DFT results

HISS run on 3C-SiC (F-43m), zinc dopant on a silicon site, net spin 3 μB at charge +1 and 2 μB at charge 0 (remark: the carrier changes its orbital on the way; from an extrapolated curve; such barriers missed their lab check, and real ones can be far lower) finished: classical capture barrier from the configuration-coordinate curves (electron capture at charge +1) = 1.69 eV, classical capture barrier from the configuration-coordinate curves (hole capture at charge 0) = 0.02 eV